We ran vdW-DF-cx on Ag₄Mg₅Tl [P4/mmm, tetragonal] (remark: doubtful: it includes the strain energy of another functional's geometry) and found that its formation energy is -0.20 eV/atom.